Calculated properties

Formula & System & Method & Remark & net growth per cycle of cobalt at a deposition temperature of 100 °C [atoms/nm²] & net growth per cycle of silicon at a deposition temperature of 100 °C [atoms/nm²] \\
\hline
CoCl$_2$/SiH$_3$Cl thermal ALD of CoSi$_2$ (CoCl$_2$ dosed first) on Co/Si-terminated CoSi$_2$(110) & doses: 10 Pa for 2 s then 100 Pa for 10 s, with 5 s purges & a mean-field microkinetic model on RPBE//rev-vdW-DF2 (worse than guessing on published processes) & this model missed its lab check; growth may be false or begin too cold, as the functionals may put it too far downhill; growth from the precursor alone may be false; some by-products' volatility is assumed; saturation is unsure, as dense layers rebuild the surface; self-limited growth, off the film's composition & 4.9 & 0.00 \\